Compound  System  Method  Remark  Phonon frequency at 50% thermal conductivity accumulation [THz]  Phonon MFP at 50% thermal conductivity accumulation [nm]
cubic GaSb  substitutional Cu impurity at the Ga site (Cu$_{Ga}$), BTE-RTA, T = 300 K, q = -2, n$_{def}$ = 1e20 cm⁻³, carrier-phonon scattering not included  PBEsol (partly with r²SCAN force constants) + T-matrix and Boltzmann transport  the same calculation in r2SCAN missed its lab check on dopants that give free carriers; the defect's scattering is probably a little low; the host's gap nearly or wholly closes in this functional  1.1  400